Computed values

We ran ωB97M-V//ωB97X-D3(BJ) on gaseous GeFCl2 (name: dichlorofluorogermyl radical) (remark: not checked against measurements) and found that its vertical ionization energy is 10.10 eV, its adiabatic ionization energy is 8.88 eV, its vertical electron affinity is 2.91 eV, its adiabatic electron affinity is 3.87 eV and its anion vertical detachment energy is 4.49 eV.
We ran HSE06-D3(BJ)//r2SCAN+rVV10 on the reaction O-Hf(C5H5)(NMe2)2* + HCOOH → O-Hf(C5H5)(NMe2)(O2CH)* + HNMe2 (co-reactant's ligand exchange; following O-H* + HfCp(NMe2)3 → O-Hf(C5H5)(NMe2)2* + HNMe2; the grafted Hf is bonded to one O of the surface) on hydroxylated (101) surface of α-cristobalite SiO₂, 4.9 OH nm⁻², all single silanols (in-plane supercell area 1.63 nm²) (remark: not checked against measurements) and found that its adsorption energy before reaction (negative if bound) is -0.40 eV, its reaction energy (from the separated reactants to the separated products) is -0.84 eV, its reaction energy (from the separated reactants to the separated products, at the best site found) is -0.88 eV, its reaction energy (from the separated reactants to the adsorbed products, before desorption) is -1.30 eV and its desorption energy of the gaseous product is 0.46 eV.
We ran PBE0-D3(BJ)//ωB97X-D3(BJ) on the gas-phase dissociative ionization e⁻ + Se(SiMe3)F → Se(SiMe3)⁺ + F + 2 e⁻ (remark: not checked against measurements) and found that its thermochemical threshold energy at 0 K is 11.61 eV.
When ZnEt2 adsorbed on amorphous HfO2 with 6.7 F per nm² (coverage 0.84 per nm², intact) is calculated with ωB97M-V//r2SCAN+rVV10 (remark: not checked against measurements; one small patch, and a learned potential made the glass; the surface is metastable, as it has a lower form; a bond of the surface opens), the adsorption energy (negative if bound) is -1.15 eV.
We ran scalar-relativistic LDA on an isolated pair of neutral Ar and Kr atoms (lowest electronic state found, relative to the separate atoms) (remark: the same calculation in r2SCAN missed its lab check on noble gases' repulsion below 80 eV) and found that its interaction energy (1.8 Å apart) is 10.31 eV, its interaction energy (2 Å apart) is 5.418 eV, its interaction energy (2.2 Å apart) is 2.731 eV, its interaction energy (2.4 Å apart) is 1.306 eV, its interaction energy (2.6 Å apart) is 0.578 eV and its interaction energy (2.8 Å apart) is 0.223 eV.
When Gd–Sc co-doped polar o-phase ZrO₂ (Pca2_1) with Gd on 3.12% and Sc on 3.12% of cation sites, compensated by vacancies on 1.56% of O sites (mechanically free, single SQS configuration Zr₃₀GdScO₆₃, uniform polarization flip, spacer layers turn polar and polar layers turn into spacers) is calculated with DFT-LDA (remark: the same calculation in r2SCAN+rVV10 missed its lab check; real films switch at far lower fields), the intrinsic coercive field from the path's steepest slope (forward) is 9.8 MV/cm and the intrinsic coercive field from the path's steepest slope (backward) is 8.2 MV/cm.
When the product complex of the gas-phase protolysis NiCp2 + HCl → NiCpCl + CpH (multiplicity = 3) is calculated with PW6B95-D3(BJ)//ωB97X-D3(BJ) (remark: not checked against measurements), the enthalpy at 298 K relative to the separated reactants is -18.6 kJ/mol.
We ran PW6B95-D3(BJ)//ωB97X-D3(BJ) on the insertion reaction AlH(CH₃)₂ + SiCl₂ → Al(SiHCl₂)(CH₃)₂ in the gas phase and found that its reaction enthalpy at 298 K is -142.8 kJ/mol.
When interstitial O in a stack of amorphous HfO2 between Pt(111) electrodes (9.3 Å from the electrode's outer plane at interface 2, in the amorphous HfO2, 9.9×10¹³ per cm²) is calculated with r2SCAN meta-GGA (remark: one site in one model; the defect moves or rebonds away from this site; includes another atom's leaving its site), the number of Bader electrons that the electrode gains from the defect is -0.90, the Bader charge of the O atom is -1.35 e and the length of the O atom's shortest bond, to Hf is 2.05 Å.
When gaseous V(NH2)3 (name: triamidovanadium) is calculated with ωB97M-V//ωB97X-D3(BJ) (remark: the singlet is spin-contaminated, so the true gap is probably about twice this), the electronic energy of the singlet relative to the triplet is 0.41 eV.
We ran r2SCAN+rVV10 on the reaction N-H* + MoCl5 → N-MoCl4* + HCl at a full inhibitor layer of pinacolborane (bound by HBpin + H* → BC6H12O2* + H2; 1.7 per nm²) on a-Si₃N₄ slab terminated by NH₂ (4.3 nm⁻²) and NH (4.3 nm⁻²) (in-plane cell area 1.16 nm²) (remark: one patch of a glass that a learned potential made; the slab has a lower form) and found that its reacting Mo-N distance at the transition state is 2.10 Å, its reacting N-H distance at the transition state (shorter of two) is 1.46 Å, its reacting N-H distance at the transition state (longer of two) is 3.14 Å, its reacting Mo-Cl distance at the transition state is 3.76 Å and its reacting H-Cl distance at the transition state is 1.45 Å.
We ran r2SCAN meta-GGA on interstitial O₂ in a-InGaZnO with In:Ga:Zn = 1:1:2 (remark: a learned potential made the glass; not checked against measurements, and a related check on crystals missed) and found that its standard deviation over sites beside voids of the transition level (0/-2) is 0.23 eV, its standard deviation over sites beside voids of the transition level (0/-1) is 0.22 eV and its standard deviation over sites beside voids of the transition level (-1/-2) is 0.34 eV.
We ran LAK on r2SCAN geometries on a Zn atom (neighbours O at 1.93, 2.10 and 2.11 Å; H at 1.58 Å; nearest metal Ga at 2.84 Å; 1.58 Å from the defect) at an O vacancy holding one H (charge 0; as H on metal; the missing O was bonded to 1 Ga and 2 Zn; nearest metals Zn at 1.5 Å, Zn at 2.1 Å, Ga at 2.7 Å, Ga at 3.0 Å and Ga at 3.4 Å) in amorphous Ga-Zn mixed oxide with a molar Ga-to-Zn ratio of 1:1 (remark: not checked against measurements; a learned potential made the glass; the isotropic part lacks core polarization; this form is never the stable one in HSE06) and found that its isotropic ⁶⁷Zn hyperfine coupling is 6.9 MHz, its principal ⁶⁷Zn hyperfine value (smallest in size) is 6.7 MHz, its principal ⁶⁷Zn hyperfine value (middle in size) is 6.7 MHz and its principal ⁶⁷Zn hyperfine value (largest in size) is 7.5 MHz.
When an O atom (bonded to 3 In; to 4 In without the defect; 3.62 Å from the defect) at an O vacancy (charge 0; the missing O was bonded to 3 In; nearest metals In at 1.8 Å, In at 1.8 Å, In at 2.1 Å, Ga at 3.6 Å and Zn at 3.7 Å) in amorphous phase of In-Ga-Zn-O with 3:1:2 cation stoichiometry is calculated with r2SCAN meta-GGA (remark: not checked against measurements; a learned potential made the glass; with the core hole its sign may differ), the initial-state O 1s binding-energy shift (relative to its element's mean in the defect-free film) is -0.17 eV and the initial-state O 1s binding-energy shift (relative to the same atom without the defect) is -0.20 eV.
We ran optB88-vdW//rev-vdW-DF2 on acac(ads) + CH₃OH(ads) → Hacac(ads) + CH₃O(ads) on Ir(211) (Hacac: acetylacetone (enol), acac: acetylacetonate) (remark: the same calculation in rev-vdW-DF2 missed its lab check) and found that its activation barrier from the separately adsorbed reactants is 0.58 eV.
When La–Al co-doped polar o-phase HfO₂ (Pca2_1) with La on 3.12% and Al on 3.12% of cation sites, compensated by vacancies on 1.56% of O sites (mechanically free, single SQS configuration Hf₃₀LaAlO₆₃, uniform polarization flip, spacer layers turn polar and polar layers turn into spacers) is calculated with r2SCAN meta-GGA (remark: not checked against measurements), the energy of the reversed state relative to the start, with the dopants left in place is 16.4 meV per formula unit and the spontaneous polarization (half the charge switched along c) is 46.0 μC/cm².
When an O atom (bonded to 4 Zn; 3.51 Å from the defect) at interstitial H (charge -1; as a hydroxyl; nearest metals Zn at 2.4 Å, Zn at 2.4 Å, Zn at 2.4 Å, Ga at 2.9 Å and Zn at 2.9 Å) in amorphous Ga-Zn mixed oxide with a molar Ga-to-Zn ratio of 1:5 is calculated with LAK on r2SCAN geometries (remark: such values missed their lab check; a learned potential made the glass; metals trap two of the electrons, and in HSE06 such forms are almost never as stable as charge +1), the quadrupole coupling C_Q of ¹⁷O is -0.73 MHz.
When the dissociation of SiBrI* into SiBr* and I* on the Si-terminated TiSi(210) surface (lattice parameters b < c < a) is calculated with harmonic transition-state theory on RPBE//rev-vdW-DF2, the log10 of the forward rate constant in s⁻¹ (200 °C) is 11.0, the log10 of the forward rate constant in s⁻¹ (300 °C) is 11.3, the log10 of the forward rate constant in s⁻¹ (400 °C) is 11.5 and the log10 of the backward rate constant in s⁻¹ (300 °C, per site at unit coverages) is 12.6.
We ran DD-PBE0 on HSE06 geometries on substitutional Fe (Fe_Si) in Si-I (charge -1, spin 5/2, about Td symmetry, nucleus: Si with 4 Si at 2.35 to 2.36 Å, 5.94 Å from the atom with the most spin, mean of 12 alike) and found that its net spin on the atom (in its Voronoi cell) is 0.021 electrons.
We ran rev-vdW-DF2 on substitutional P at the Mo site 1.2 Å below the Si-terminated (101̄1) surface of hexagonal MoSi₂ (P moves off-site on relaxation) (remark: a host atom moved far off its site) and found that its height of P above the clean surface's top atoms is 0.53 Å, its displacement of P from the lattice site is 1.83 Å, its distance from P to the nearest Si is 2.27 Å, its Bader charge of P is -0.96 e and its largest displacement of a host atom is 1.43 Å.
We ran RPA@PBEsol//r2SCAN+rVV10 on NH₃ adsorbed on TiN(111) terminated by a complete O layer on the sites of the next N layer (non-dissociative adsorption, θ = 1.08 nm⁻²) (remark: not checked against measurements; an idealized termination) and found that its adsorption energy (negative if bound) is -0.58 eV.
We ran r2SCAN meta-GGA on Co at the Σ27 (115)[1-10] symmetric tilt grain boundary in fcc Cu (substitutional (Cu replaced), solute loading 3.01 atoms per nm²) (remark: may depend on the cell's size; the solute's site lies off the boundary plane) and found that its shortest Co-Co distance is 2.53 Å, its shortest Co-Cu distance is 2.53 Å, its Bader charge of the Co solute is 0.18 e, its expansion normal to the boundary, relative to the clean one is 0.01 Å and its magnetic moment of the Co solute is 1.88 μB.
We ran rev-vdW-DF2//r2SCAN+rVV10 on a freestanding MoS₂ monolayer with adsorbed BH₃ (non-dissociative adsorption, θ = 0.72 nm⁻²) (remark: not checked against measurements; counts from the monomer, though the vapour can be largely dimers) and found that its adsorption energy (negative if bound) is -0.78 eV.
We ran LDA on r2SCAN+rVV10 geometries on a T-phase (P42/nmc) ZrO₂ (110) film with 6 layers of metal ions and vacuum on both sides (Miller indices refer to a 3.6 × 3.6 × 5.2 Å cell, 2 O per 26 Å² cell on each surface replaced by 2 F each) (remark: not checked against measurements; it may have no barrier to the lower form; only metastable) and found that its surface energy (mean of both faces, relative to the crystal and free HF and H2O at 0 K) is -1.4 J/m², its energy relative to the bulk monoclinic (P21/c) phase and free HF and H2O at 0 K is -325.8 meV per cation, its energy change from the bare film (per O replaced by 2 F, taking up HF and giving off H2O, negative if favorable) is -2.918 eV and its magnitude of the difference between its faces' vacuum levels is 0.11 eV.
We ran DFT (PBEsol) on rutile TiO2 with 2 Ga for Ti and 1 O vacancy in 12 formula units (lowest arrangement found, stress-free, space group Pmm2, the ideal rutile cell's axes a ≤ b, single domain at 0 K and fixed strain) (remark: the same calculation in r2SCAN+rVV10 missed its lab check; a very soft mode makes the permittivity uncertain along one axis; functionals disagree over twofold along one direction; the cell is polar, so this may be a frozen ferroelectric's response; its symmetry isn't settled; undoped rutile TiO2 comes out much too soft) and found that its mean static permittivity is 2270, its static permittivity along a is 114, its static permittivity along b is 114 and its static permittivity along c is 6580.
We ran ωB97M-V//ωB97X-D3(BJ) on the gas-phase dissociation SnMeF⁺ → SnMe + F⁺ (remark: not checked against measurements) and found that its dissociation energy at 0 K is 13.83 eV.
We ran r2SCAN meta-GGA on an O atom (of a hydroxyl; neighbours In at 2.12 Å (which has 5 O), Zn at 2.19 Å (5 O), In at 2.32 Å (5 O); H at 0.967 Å; 0.97 Å from the defect) at interstitial H (charge -1; as a hydroxyl; nearest metals Zn at 2.4 Å, In at 2.7 Å, Zn at 2.8 Å, In at 2.9 Å and In at 2.9 Å) in amorphous InGaZnO₄ with a low mass density of 5.24 g cm⁻³ (remark: not checked against measurements; a learned potential made the glass; it may ionize in a larger cell; metals trap two of the electrons, and in HSE06 such forms are almost never as stable as charge +1; without the cell's charged background, about 0.2 eV higher per unit of positive charge; with the core hole its sign may differ) and found that its initial-state O 1s binding-energy shift (relative to its element's mean in the defect-free film) is 0.72 eV and its initial-state O 1s binding-energy shift (relative to the same atom without the defect) is 0.85 eV.
When wurtzite-type AlN with magnesium substituted on 12.5% and molybdenum on 4.17% of the cation sites (relaxed lattice parameters and positions (zero stress), one Al₄₀Mg₆Mo₂N₄₈ SQS, no configurational averaging) is calculated with DFT-LDA, the longitudinal sound speed along c at open circuit is 9.64 km/s.
We ran HSE06 hybrid DFT on the Cl_O defect in a-In-Zn-O (In/Zn = 5/1) (average over sites) (remark: a learned potential made the glass; not checked against measurements; some sites trap no further electrons; some of its traps are shallow in r2SCAN, and may ionise in a larger cell) and found that its transition level below conduction band (+1/-1) is -1.51 eV.
When a free-standing [100] NW (diameter 0.79 nm) of Nb in Im3̄m, No. 229 (periodic cell containing 9 atoms) is calculated with PBEsol on rescaled r2SCAN geometries (remark: functionals differ widely on its moments), the largest atomic magnetic moment is 0.09 μB, the lowest atomic magnetic moment (negative if opposed to the largest) is 0.03 μB and the net sum of the atomic magnetic moments (per 9-atom cell) is 0.59 μB.
When Co on the Ga site (Co_Ga) in wurtzite GaN in P6₃mc, No. 186 is calculated with r2SCAN meta-GGA, the unpaired electrons (charge +2) is 0.0, the unpaired electrons (charge 0) is 4, the unpaired electrons (charge -1) is 3, the local moment on the Co atom (charge 0, in its PAW sphere) is 2.84 μB and the local moment on the Co atom (charge -1, in its PAW sphere) is 2.48 μB.
We ran optB88-vdW//r2SCAN+rVV10 on the reaction O-H* + MoCl5 → O-MoCl4* + HCl at a full inhibitor layer of aniline (bound by aniline + OH* → C6H6N* + H2O; 3.9 per nm²), less one molecule per cell, on amorphous Ta₂O₅ surface with an OH density of 4.7 nm⁻² (in-plane cell area 1.27 nm²) (remark: not checked against measurements; one patch of a glass that a learned potential made; the slab has a lower form) and found that its transition-state energy (relative to the separated reactants) is -0.26 eV, its shift of the transition-state energy by the inhibitor (inhibited less uninhibited surface, each at its best site) is 1.85 eV, its reaction energy (from the separated reactants to the adsorbed products) is -0.69 eV and its reaction energy (from the separated reactants to the separated products) is -0.40 eV.